Simulation summary

bare (001)-oriented monoclinic HfO2 surface, ordered monolayer of the alcohol C4H10O (R-OH → RO* + H*, R = butyl, H* on a surface anion), coverage 2.53 molecules nm⁻², 2 per surface cell | rev-vdW-DF2 (remark: this kind of calculation missed its lab check) | monolayer thickness (from the uncoated surface's top atom to the molecules', not counting H): 4.1 Å